Simulation summary

CoF<sub>3</sub> (Ibam, no. 72) by r2SCAN+U → largest atomic moment 3.09 μB, magnetisation 0.00 T, lead of parallel spins over the best other order -193 meV per magnetic atom [experimental value: CoF3 (R-3c): ordered moment = 4.4 μB (for Co, 4.2 K)]
Sr<sub>2</sub>BiFeO<sub>6</sub> (R32, no. 155) by r2SCAN+U → largest atomic moment 3.90 μB, magnetisation 0.00 T, lead of parallel spins over the best other order -176 meV per magnetic atom
Co<sub>5</sub>Au (P4/nmm, no. 129) by r²SCAN (remark: the magnetic order is undecided) → largest atomic moment 2.11 μB, magnetisation 1.55 T, size of the spin polarisation at Fermi level 68 %, lead of parallel spins over the best other order 2 meV per magnetic atom
Mn2TaAs2F3 (Cm) by r2SCAN+rVV10 → largest atomic moment 3.79 μB, magnetisation 0.00 T, lead of parallel spins over the best other order -301 meV per magnetic atom
FrFeF<sub>3</sub> (C2/m, no. 12) by r2SCAN+U → largest atomic moment 3.50 μB, magnetisation 0.00 T, lead of parallel spins over the best other order -10 meV per magnetic atom
Cs<sub>2</sub>LiOsO<sub>6</sub> (Cm, no. 8) by r²SCAN → largest atomic moment 0.77 μB, magnetisation 0.00 T, lead of parallel spins over the best other order 0.0 meV per magnetic atom
MnTeBr<sub>6</sub> (R3, no. 146) by r2SCAN+U+rVV10 (remark: the magnetic order is undecided) → largest atomic moment 4.55 μB, magnetisation 0.00 T, lead of parallel spins over the best other order 0.0 meV per magnetic atom
Bi<sub>2</sub>MnFeO<sub>6</sub> (Pc, no. 7) by r2SCAN+U → largest atomic moment 3.85 μB, magnetisation 0.00 T, lead of parallel spins over the best other order -95.8 meV per magnetic atom